Relaxed structures from a DFT study of these cases:
- bulk polar (Pca21) Hf0.5Zr0.5O2; ordered alloy, stress-free
- bulk hcp Hf; stress-free
- a shorted capacitor of polar (Pca21) Hf0.5Zr0.5O2 (001) between Hf(0001) electrodes; 8 cation planes thick, ordered alloy, hcp Hf strained to fit the film, abrupt single-domain model

They can include metastable forms, forms that only their symmetry keeps from distorting, and reference structures, such as a clean host or a free molecule. Many lattices were held, and may come from another functional. Learned potentials proposed many of the starting structures, and made any amorphous part.

A periodic stack of film and electrode (64 Hf, 96 O and 24 Zr atoms), relaxed in r2SCAN+rVV10 with its third lattice vector free:
184
Lattice="5.2453 0 0 0.0046 15.1053 0 2.4186 1.026 30.8764" pbc="T T T"
Hf 5.128 10.524 0.022
Zr 2.556 13.145 0.004
O 3.404 1.394 0.656
O 0.769 2.08 0.696
O 3.407 6.51 0.674
O 0.762 7.175 0.721
O 0.775 12.126 0.748
O 3.404 11.539 0.781
O 4.031 4.082 1.069
O 1.384 4.523 1.066
O 1.434 14.529 1.079
O 4.06 9.164 1.166
O 1.416 9.536 1.232
O 4.089 14.162 1.192
Hf 5.411 3.13 2.418
Zr 2.781 5.49 2.433
Zr 2.798 0.444 2.461
Hf 5.425 8.179 2.499
Zr 2.801 10.511 2.533
Hf 5.427 13.183 2.486
O 1.92 2.156 3.137
O 4.547 1.457 3.171
O 4.55 6.474 3.168
O 1.926 7.181 3.179
O 4.578 11.505 3.229
O 1.947 12.232 3.184
O 3.847 4.113 3.665
O 1.203 4.502 3.67
O 3.871 9.126 3.739
O 3.863 14.183 3.715
O 1.218 14.586 3.68
O 1.224 9.535 3.759
Hf 5.082 0.44 4.983
Zr 2.457 3.126 4.975
Hf 5.078 5.466 4.974
Zr 2.456 8.148 5.032
Hf 5.084 10.497 5.036
Zr 2.472 13.193 5.012
O 3.319 1.412 5.652
O 0.699 2.138 5.688
O 3.324 6.43 5.67
O 0.683 7.162 5.699
O 3.314 11.463 5.679
O 0.691 12.21 5.691
O 4.035 4.09 6.232
O 1.392 4.505 6.235
O 4.042 14.173 6.239
O 1.393 14.578 6.224
O 4.026 9.117 6.278
O 1.383 9.528 6.279
Zr 2.792 0.457 7.512
Hf 5.429 3.152 7.515
Zr 2.802 5.477 7.532
Hf 5.423 8.162 7.547
Hf 5.421 13.203 7.513
Zr 2.801 10.499 7.551
O 4.572 1.444 8.193
O 1.935 2.173 8.206
O 4.572 6.451 8.219
O 1.951 7.203 8.187
O 4.577 11.487 8.204
O 1.955 12.245 8.155
O 1.232 14.583 8.743
O 3.879 4.097 8.787
O 1.23 4.517 8.799
O 3.878 9.12 8.808
O 1.234 9.54 8.802
O 3.874 14.184 8.751
Hf 5.102 0.449 10.009
Zr 2.479 13.178 10.019
Zr 2.458 3.161 10.072
Hf 5.071 5.472 10.076
Zr 2.446 8.153 10.088
Hf 5.072 10.478 10.062
O 5.912 12.228 10.65
O 3.338 1.429 10.696
O 3.29 6.409 10.705
O 5.903 7.199 10.715
O 3.306 11.448 10.692
O 5.956 2.135 10.781
O 1.408 14.573 11.244
O 4.021 4.088 11.345
O 4.01 9.11 11.345
O 1.358 9.55 11.335
O 4.048 14.19 11.253
O 1.381 4.521 11.357
Zr 2.794 0.467 12.508
Hf 5.419 13.179 12.481
Hf 5.439 3.171 12.6
Zr 2.812 5.519 12.641
Hf 5.422 8.164 12.619
Zr 2.808 10.463 12.606
O 1.988 7.281 13.146
O 1.959 12.25 13.09
O 4.628 6.39 13.19
O 4.592 11.473 13.201
O 4.566 1.46 13.304
O 1.956 2.17 13.29
O 3.88 14.189 13.749
O 1.238 14.565 13.734
O 3.929 4.072 13.904
O 1.244 4.529 13.929
O 3.889 9.088 13.895
O 1.248 9.567 13.883
Zr 2.453 13.124 14.968
Hf 5.11 15.45 15.005
Zr 2.447 3.213 15.128
Hf 5.041 10.505 15.114
Hf 4.993 5.502 15.188
Zr 2.393 8.184 15.176
O 3.124 6.313 15.477
O 5.787 7.298 15.545
O 3.224 11.392 15.57
O 5.923 12.224 15.695
O 6.288 1.882 15.865
O 3.739 1.654 16.008
O 3.953 14.14 16.227
O 1.415 14.514 16.236
O 3.831 4.101 16.498
O 6.401 4.358 16.485
O 3.89 9.164 16.471
O 6.459 9.639 16.452
Hf 5.171 2.776 17.317
Hf 5.43 13.4 17.515
Zr 2.8 15.497 17.497
Zr 2.625 5.512 17.616
Hf 5.339 8.168 17.563
Zr 2.734 10.535 17.635
O 4.593 6.293 17.792
O 2.037 7.484 17.772
O 4.196 11.875 18.015
O 3.803 1.956 18.769
O 1.48 12.031 18.815
Hf 4.855 15.347 19.808
Hf 4.743 6.156 19.894
Hf 2.148 7.705 19.896
Hf 4.752 11.981 20.043
Hf 2.204 13.688 20.028
Hf 2.163 1.761 20.159
Hf 4.736 3.285 20.318
Hf 2.135 4.757 20.533
Hf 4.706 9.116 20.495
Hf 2.05 10.559 20.476
O 6.52 15.213 21.301
Hf 5.609 13.681 22.627
Hf 5.602 1.636 22.673
Hf 3.006 12.179 22.696
Hf 2.987 15.251 22.729
Hf 3.121 6.272 22.782
Hf 5.729 7.587 22.791
Hf 2.994 3.14 22.889
Hf 5.556 4.657 22.858
Hf 2.998 9.149 22.946
Hf 5.629 10.659 22.921
Hf 4.775 12.214 25.329
Hf 2.144 13.701 25.273
Hf 4.785 15.237 25.296
Hf 2.065 1.702 25.506
Hf 4.684 3.109 25.477
Hf 2.161 4.674 25.495
Hf 4.755 6.187 25.46
Hf 2.083 7.69 25.531
Hf 2.148 10.663 25.54
Hf 4.707 9.132 25.604
Hf 3.074 12.241 27.828
Hf 5.713 13.744 27.772
Hf 3.021 15.232 27.829
Hf 5.644 4.648 27.904
Hf 3.038 6.183 27.923
Hf 5.596 10.728 27.957
Hf 5.555 1.676 28.051
Hf 2.995 3.198 28.061
Hf 5.637 7.633 28.079
Hf 2.939 9.148 28.137
O 3.993 13.754 29.121
O 6.61 12.256 29.183
O 3.761 1.5 29.327
O 6.439 9.389 29.417
O 6.405 15.201 29.419
O 3.762 10.775 29.477
Hf 7.496 1.472 30.802
Zr 4.904 4.072 30.832
Zr 4.857 9.184 30.844
Hf 7.523 6.575 30.862
